Calculated properties

compound & space group & system & theory & calculated band gap [eV] & experiment \\
\hline
In5Ga2PSb6 & R3m & - & revPBE0 & 0.53 & - \\
Ta2RuPt & Cmmm & - & r2SCAN meta-GGA & 0.00 & - \\
tetragonal Ba$_2$CuO$_2$ClBr & I4mm, tetragonal & - & DFT (PBEsol) & 0.00 & - \\
tetragonal Sc$_2$HfZr$_3$Zn$_6$ & I4mm, tetragonal & (001) in-plane biaxial strain of -2% & HISS & 0.00 & - \\
tetragonal PtCu$_3$ & P4/nmm, tetragonal & (001) biaxial strain, ε$_∥$ = +2.4%, ε$_⊥$ = 0 & TM & 0.00 & unstrained PtCu3 (disordered fcc (A1), Fm-3m): band gap 0 eV (metallic, no gap) \\
tetragonal NaC & I4$_1$/acd, tetragonal & - & HSE06 hybrid DFT & 4.64 & - \\
monoclinic C$_{12}$H$_6$N$_2$O$_2$S & P2$_1$/c, monoclinic & at a pressure of 4 GPa & HSE06+D3 & 2.61 & - \\
trigonal ZrSi$_3$S$_8$ & P-3m1, trigonal & - & HISS & 1.53 & - \\